Q: What does rev-vdW-DF2//r²SCAN+rVV10 give for the reaction Hf(NMe2)4 → C8H23HfN4* + H* (by C-H scission; Hf(NMe2)4 = tetrakis(dimethylamido)hafnium) at a full inhibitor layer of ethanethiol (bound by EtSH → C2H5S* + ½ H2; 6.3 per nm²), less one molecule per cell, on bare Ru(0001) (1.57 nm² cell) (remark: not checked against measurements; a product has no bond to the surface, and might desorb)?
A: The adsorbed-product state energy with respect to the isolated reactants is 0.68 eV.

Task: estimate the rev-vdW-DF2//r²SCAN+rVV10 result for the reaction MoCl5 → MoCl4* + Cl* at a full inhibitor layer of trichloro(propyl)silane (bound by Si(nPr)Cl3 → SiC3H7* + 3 Cl*; 2.0 per nm²), less one molecule per cell, on clean molybdenum (110) surface (1.54 nm² of surface per supercell) (remark: not checked against measurements; the inhibitors move aside, over an unknown barrier; the reference layer relaxed to a lower form).
Answer: adsorbed-product state energy with respect to the isolated reactants -5.30 eV

Task: estimate the optB88-vdW//rev-vdW-DF2 result for Ir(CH2CHCH2)* + O* → Ir(CH2CHCH)* + OH* on Ir(211) (remark: this method puts whole depositions too far uphill).
Answer: energy of reaction with all species adsorbed separately 0.00 eV

Q: What does rev-vdW-DF2 give for the reaction cyclo[CCHCHCHCH]* → cyclo[CCCHCHCH]* + H* on Rh(211) (remark: not checked against measurements)?
A: The energy of reaction with all species adsorbed separately is 0.24 eV.

Task: estimate the optB88-vdW//rev-vdW-DF2 result for the splitting of surface-bound SiF4 into surface-bound SiF3 and one fluorine adatom on the molybdenum/silicon-terminated (110) face of tetragonal MoSi2 (remark: not checked against measurements).
Answer: energy of reaction with all species adsorbed separately -0.52 eV

Q: What does ωB97M-V//r²SCAN+rVV10 give for the reaction C5H13O2Si* + H* → C3H8 + C2H6O2Si* at a full inhibitor layer of trimethoxy(propyl)silane (bound by Si(nPr)(OMe)3 + H* → SiC5H13O2* + CH4O; 2.8 per nm²) on amorphous SiO2 with 4.1 OH per nm² (1.45 nm² cell) (remark: r2SCAN+rVV10 missed its lab check on layers' densities and losses; one patch of a glass that a learned potential made; the slab has a lower form)?
A: The reaction energy excluding product desorption is -0.78 eV, the reaction energy to the separated products is -0.55 eV and the ΔE_des (gaseous product) is 0.24 eV.

Task: estimate the RPBE//rev-vdW-DF2 result for decomposition of adsorbed Ti(NH)Cl to adsorbed TiCl and adsorbed NH on N/Ti-terminated TiN(100) (remark: this method puts whole depositions too far uphill).
Answer: energy of reaction with all species adsorbed separately 2.24 eV

Task: estimate the r²SCAN+rVV10//rev-vdW-DF2 result for CH3C(O)CHC(CH2)O_ads → CH3C(O)CHC(CH)O_ads + H_ads on silicon-terminated CoSi2(111) (remark: not checked against measurements).
Answer: energy of reaction with all species adsorbed separately -0.20 eV

Q: What does rev-vdW-DF2//r²SCAN+rVV10 give for the reaction Hf(NMe2)4 → C8H23HfN4* + H* (by C-H scission; Hf(NMe2)4 = tetrakis(dimethylamido)hafnium) at a full inhibitor layer of ethanol (bound by EtOH → C2H5O* + ½ H2; 4.2 per nm²) on bare Pt(111) (1.67 nm² cell) (remark: not checked against measurements; the reference layer relaxed to a lower form)?
A: The adsorbed-product state energy with respect to the isolated reactants is -0.93 eV.

Q: What does r²SCAN+rVV10//rev-vdW-DF2 give for the surface step NH3* + I* ⟶ NH2* + HI* on Al3Ta(110) terminated by Al (remark: not checked against measurements)?
A: The energy of reaction with all species adsorbed separately is 1.21 eV.

Task: estimate the rev-vdW-DF2//r²SCAN+rVV10 result for the reaction Si-H* + SiMe3(NMe2) → Si-SiMe3* + HNMe2 (SiMe3(NMe2) = (dimethylamino)trimethylsilane) on H-covered Si0.5Ge0.5(100)-(2×1) in which both atoms of every dimer carry one H each (1.22 nm² of surface per supercell) (remark: not checked against measurements; one random arrangement of the alloy).
Answer: adsorbed-product state energy with respect to the isolated reactants -0.24 eV, E(separated products) − E(separated reactants) 0.04 eV and ΔE_des (gaseous product) 0.29 eV

Q: What does rev-vdW-DF2 give for the reaction CH2CN* → CHCN* + H* on Al-terminated RuAl(100) (remark: not checked against measurements)?
A: The energy of reaction with all species adsorbed separately is 0.45 eV.

Q: What does rev-vdW-DF2 give for the reaction Si2* → 2 Si* on Si-terminated NiSi2(111) (remark: not checked against measurements; an adsorbate's atoms are at most weakly bonded to each other)?
A: The energy of reaction with all species adsorbed separately is -0.82 eV.

Q: What does optB88-vdW//r²SCAN+rVV10 give for the reaction Zr(NMe2)4 → Zr(NMe2)3* + NMe2* (Zr(NMe2)4 = tetrakis(dimethylamido)zirconium) at a full inhibitor layer of acetylacetone (enol) (bound by Hacac → C5H7O2* + ½ H2; 2.7 per nm²) on bare Cu(111) (1.48 nm² cell) (remark: not checked against measurements; a product has no bond to the surface, and might desorb; includes a rearrangement of the surface; the inhibitors move aside, over an unknown barrier)?
A: The adsorbed-product state energy with respect to the isolated reactants is -1.71 eV.

Task: estimate the rev-vdW-DF2//r²SCAN+rVV10 result for the reaction MoF6 → MoF5* + F* at a full inhibitor layer of trimethoxy(propyl)silane (bound by Si(nPr)(OMe)3 → SiC5H13O2* + CH2O* + ½ H2; 2.0 per nm²), less one molecule per cell, on bare W(110) (1.48 nm² cell) (remark: not checked against measurements; other bonds change too; the reference layer relaxed to a lower form).
Answer: adsorbed-product state energy with respect to the isolated reactants -4.22 eV

Q: What does rev-vdW-DF2//r²SCAN+rVV10 give for the reaction Si-H* + Si2Cl6 → Si-Cl* + SiH(SiCl3)Cl2 on H-capped silicon (100)-(2×1) surface, one H on each atom of the dimers (1.18 nm² of surface per supercell) (remark: not checked against measurements)?
A: The adsorbed-product state energy with respect to the isolated reactants is -0.38 eV, the E(separated products) − E(separated reactants) is -0.01 eV and the ΔE_des (gaseous product) is 0.37 eV.

Task: estimate the rev-vdW-DF2 result for the elementary step C2H4* → CH2CH* + H* on β-Mo2N(001) (Mo/N termination) (remark: not checked against measurements).
Answer: energy of reaction with all species adsorbed separately 0.00 eV

Task: estimate the HSE06-D3(BJ)//r²SCAN+rVV10 result for the reaction O-H* + HfCp(NMe2)3 → O-Hf(C5H5)(NMe2)2* + HNMe2 (HfCp(NMe2)3 = (cyclopentadienyl)tris(dimethylamido)hafnium) at a full inhibitor layer of iodoethane (bound by EtI → C2H5* + I*; 1.7 per nm²) on amorphous HfO2 with 6.7×10¹⁴ OH/cm² (1.19 nm² of surface per supercell) (remark: not checked against measurements; a spectator ligand has slipped on or left its metal; one patch of a glass that a learned potential made).
Answer: adsorbed-product state energy with respect to the isolated reactants -1.20 eV

Q: What does r²SCAN+rVV10 give for the reaction N-H* + HfCp(NMe2)3 → N-Hf(C5H5)(NMe2)2* + HNMe2 (HfCp(NMe2)3 = (cyclopentadienyl)tris(dimethylamido)hafnium) at a full inhibitor layer of 1,2,4-triazole (bound by triazole + NH2* → C2H2N3* + NH3; 3.4 per nm²) on amorphous Si3N4 with 4.3 NH2 and 4.3 NH per nm² (1.16 nm² cell) (remark: not checked against measurements; its edge-sharing tetrahedra may be unusually reactive; one patch of a glass that a learned potential made; the separated products may be too high; the slab has a lower form)?
A: The E(separated products) − E(separated reactants) is -0.24 eV.